When a Sn substitutional on Si (next to 3 Pd, 1 Si and 5 Ti) in titanium palladium silicide (Ti2PdSi2) (C2/m) (1/12 substitution) is calculated with WC (remark: doubtful: it includes the strain energy of another functional's geometry), the ΔE_sub is 2.1 eV.
When a Pt substitutional on Cu (site 3 of 5) in LaCu10In intermetallic (Pmmm) (1/20 substitution) is calculated with MACE-MPA-0 (machine-learned potential), the ΔE_sub is -0.9 eV.
When a Br substitutional on Te (6-fold site) in Sn2Sb2STe4 (P-3m1) (1/16 substitution) is calculated with DFT (LDA) (remark: doubtful: it includes the strain energy of another functional's geometry), the ΔE_sub is -0.4 eV.
When Al substituting for Ni in LaNi2Ag3 (P6/mmm) (1 in 12) is calculated with SevenNet-l3i5 (machine-learned potential), the ΔE_sub is -1.0 eV.